Al3AsSb2 (space group I-4m2, #119)
functional: PET-OMat-S (machine-learned potential)
lowest optical-branch frequency at the BZ center (negative for an imaginary mode): 63.61 cm-1
lattice thermal conductivity at 300 K, averaged over x, y and z: 27.69 W/m·K
300 K lattice thermal conductivity (LTC) transverse to the c axis: 30.32 W/m·K
mean phonon thermal conductivity κph at 300 K, excluding phonon-isotope scattering: 28.18 W/m·K